Calculated properties

trigonal WMo₂Se₆ in P3m1, #156
functional: r2SCAN+SOC
remark: The undoped crystal's own electrons and holes change the coefficient by 10 μV/K or more up to 10¹⁸ per cm³ at 900 K, and the second set's often at heavier doping and lower temperature too. Those values hang on the gap, and on giving electrons and holes the same relaxation time. r2SCAN usually makes a gap too narrow. HSE06 gives these bands a gap of 1.30 eV
ratio of c-axis electrical conductivity to relaxation time at 600 K without doping: 0.00013 ×10¹⁸ per Ω m s
ratio of c-axis electrical conductivity to relaxation time at 900 K without doping: 0.0053 ×10¹⁸ per Ω m s

diamond-cubic Ge in Fd3̄m, #227, substitutional Te
functional: HSE06
remark: further charges may be stable
zero-phonon line for hole capture in charge state +1: 0.51 eV
d_FC (hole capture, initial charge state +1): 0.15 eV
mean phonon energy of the q → q + 1 hole-capture transition with q = +1: 26 meV
PL band maximum ħω_max for radiative capture of a VBM hole in charge state +1: 0.37 eV
FWHM at 300 K of the luminescence from hole capture by a centre of charge +1: 0.21 eV

orthorhombic La₂TiO₅, Nb replacing Ti
functional: r2SCAN with HSE06 band edges
number of unpaired electrons (q = -1): 2

rhombohedral TaV₃Se₈ in R3̄m, #166
functional: r2SCAN+SOC
local orbital moment on Ta for spin quantisation along the c axis: 0.001 Bohr magnetons
Ta orbital moment for magnetization along the a axis: -0.012 Bohr magnetons
V orbital moment for magnetization along the a axis: -0.019 Bohr magnetons